LAK on r2SCAN geometries gives an O atom (bonded to 3 In and 1 Zn at 2.05 to 2.23 Å) in a-InGaZnO₄ obtained at a quenching rate of 3 K ps⁻¹ (defect-free quenched configuration #4) (remark: such values missed their lab check; a learned potential made the glass) a C_Q (e²qQ/h) of ¹⁷O of 2.08 MHz.